Calculated properties

perovskite KNiF3 by PBEsol => energy cost of moving an electron between two ions divided by the hopping broadening of its orbitals 4.95